Computed values

At the r²SCAN+rVV10 level, interstitial H in MgZnSe2 in P-4m2 (an ordered alloy) shows a nearest-neighbour distance d_NN of H (neighbour: Se), charge +1 of 1.49 Å and a nearest-neighbour distance d_NN of H (neighbour: Zn), charge -1 of 1.71 Å. At the HSE06 hybrid DFT level, Cr substitution at Mo paired with a neighbouring H adatom, free-standing 2D 2H-MoSe₂ (remark: the same atoms are lower as another defect; such sites, shapes and spins missed their lab check) shows a d_min(H–Se) in charge state -1 of 1.49 Å, a H height above the top atomic layer in charge state -1 of 1.17 Å, a Bader partial charge on the H atom, cell charge -1 of -0.09 e, a d_min(Cr–Se) in charge state -2 of 2.41 Å, a Bader partial charge on the Cr atom, cell charge -2 of 1.10 e and a d_min(H–Se) in charge state -2 of 1.49 Å.